First-principles data

Task: estimate the DFT (PBEsol) result for a neutral vacancy on the Si sublattice (VSi) in SrRh₂SiAs (I4mm) (relative to the pure elements, supercell of 25 atoms).
Answer: ΔE_f 2.6 eV

Task: estimate the DFT (PBEsol) result for InHf₅N₄ (C2/m).
Answer: computed VBM–CBM gap 0.0 eV

Task: estimate the DFT (PBEsol) result for neutral antisite Se on the Br sublattice (SeBr) in a sheet of PtSe₂Br₂ (cell size N_atoms = 20).
Answer: total magnetization of the cell 1 Bohr magnetons and maximum local spin moment 0.377 Bohr magnetons

Q: What does HSE06 hybrid DFT give for a (100)-oriented surface of ordered Cd₀.₂Zn₀.₈Se₀.₂Te₀.₈ (Imm2) (4.3 Å thick)?
A: The specific surface energy is 0.2 J m-2.

Task: estimate the HSE06 hybrid DFT result for a (101̄0)-oriented surface of CoPt₅ (P6̄2m) (16.4 Å thick).
Answer: computed VBM–CBM gap 0.0 eV

Q: What does r2SCAN+SOC give for a (100)-oriented surface of ordered Ta₀.₅Nb₀.₅C (P4/nmm) (6.3 Å thick)?
A: The DOS within ~0.2 eV of E_F is 0.418 states/eV per atom.

Q: What does r2SCAN meta-GGA give for Sb incorporated on the Sn sublattice (SbSn) (next to 4 Ge) in Sn₂Ge₉Si (Cm) (1-in-4 replacement)?
A: The unit-cell edge length a is 21.43 Å, the b is 4.111 Å, the cell length c is 7.160 Å, the ⟨d⟩ from the doped site to its 4 NNs is 2.651 Å and the volumetric strain based on volume per atom is 0.871 %.

Task: estimate the DFT (PBEsol) result for a (112̄0)-oriented surface of chromium aluminum carbide (Cr₂AlC) (R3m) (7.0 Å thick).
Answer: vacuum work function 4.1 eV

Q: What does r2SCAN meta-GGA give for Ru9Ir (P-6m2) (remark: doubtful: the average over energy may be far from the value at the Fermi level itself, and can even change the other way)?
A: The DOS within ~0.4 eV of E_F is 0.798 states/eV per atom.

Task: estimate the DFT (PBEsol) result for a neutral Mn vacancy in MgMnSn4 (Fmmm) (24-atom cell).
Answer: DOS within ~0.4 eV of E_F 0.540 states/eV per atom, spin polarization P close to the Fermi level -1.03 %, total magnetization of the cell 1.685 Bohr magnetons and maximum local spin moment 2.080 Bohr magnetons

Q: What does HSE06 hybrid DFT give for Ag incorporated on the Rh sublattice (AgRh) in IrRhZnAl (F4̄3m) (1-in-8 replacement) (remark: doubtful)?
A: The substitutional energy is 1.7 eV.

Q: What does HISS give for a (100)-oriented surface of Ti₇Rh (Immm) (4.6 Å thick) (remark: doubtful: it includes the strain energy of another functional's geometry)?
A: The specific surface energy is 2.2 J m-2.